First-principles data

Compound; Symmetry; Functional; Remark; Result
tetragonal LuMn2Rh4Sn; P4/mmm, #123; r²SCAN; -; "maximum on-site magnetic moment 4.08 Bohr magnetons; magnetization 0.88 T; magnitude of the spin polarisation of the Fermi-level density of states 6 %; ferromagnetic stabilization energy relative to the lowest competing magnetic order 48 meV per magnetic atom"
rhombohedral Li8Sn; R-3, #148; r²SCAN; -; "maximum on-site magnetic moment 0.07 Bohr magnetons; magnetization 0.10 T; magnitude of the spin polarisation of the Fermi-level density of states 24 %; ferromagnetic stabilization energy relative to the lowest competing magnetic order 4 meV per magnetic atom"
orthorhombic VF4; Pmna, #53; r²SCAN+rVV10; -; "maximum on-site magnetic moment 0.74 Bohr magnetons; magnetization 0.00 T; ferromagnetic stabilization energy relative to the lowest competing magnetic order -10 meV per magnetic atom"
MnWF5; Amm2; r²SCAN+U; -; "maximum on-site magnetic moment 4.17 Bohr magnetons; magnetization 0.00 T; ferromagnetic stabilization energy relative to the lowest competing magnetic order -42.1 meV per magnetic atom"
tetragonal CaLa2MnO; P4/mmm, #123; r²SCAN; -; "maximum on-site magnetic moment 4.53 Bohr magnetons; magnetization 0.00 T; magnitude of the spin polarisation of the Fermi-level density of states 0.0 %; ferromagnetic stabilization energy relative to the lowest competing magnetic order -4 meV per magnetic atom"
Y3Mg; Pm-3m; r²SCAN; -; "maximum on-site magnetic moment 0.42 Bohr magnetons; magnetization 0.20 T; magnitude of the spin polarisation of the Fermi-level density of states 2 %; ferromagnetic stabilization energy relative to the lowest competing magnetic order 10 meV per magnetic atom"
tetragonal Ba3Nb2Mo2O12; P4/mmm, #123; r²SCAN; -; "maximum on-site magnetic moment 0.70 Bohr magnetons; magnetization 0.01 T; magnitude of the spin polarisation of the Fermi-level density of states 13 %; ferromagnetic stabilization energy relative to the lowest competing magnetic order -43 meV per magnetic atom"
monoclinic BeCr2F7; C2/c, #15; r²SCAN+U; -; "maximum on-site magnetic moment 3.04 Bohr magnetons; magnetization 0.48 T; ferromagnetic stabilization energy relative to the lowest competing magnetic order 1 meV per magnetic atom"
beta-K2AgF4; -; r²SCAN+rVV10; the magnetic order is undecided; "maximum on-site magnetic moment 0.57 Bohr magnetons; magnetization 0.10 T; ferromagnetic stabilization energy relative to the lowest competing magnetic order 0.0 meV per magnetic atom"
Ba3Ca3InBi2; P-62m; r²SCAN+rVV10; -; "maximum on-site magnetic moment 0.07 Bohr magnetons; magnetization 0.03 T; magnitude of the spin polarisation of the Fermi-level density of states 93 %; ferromagnetic stabilization energy relative to the lowest competing magnetic order 17 meV per magnetic atom"
monoclinic Sr2CoTi2O7; C2/c, #15; r²SCAN+U; -; "maximum on-site magnetic moment 2.49 Bohr magnetons; magnetization 0.22 T"
monoclinic Na4CuO4; C2/m, #12; r²SCAN; -; "maximum on-site magnetic moment 0.23 Bohr magnetons; magnetization 0.10 T; ferromagnetic stabilization energy relative to the lowest competing magnetic order -0.1 meV per magnetic atom"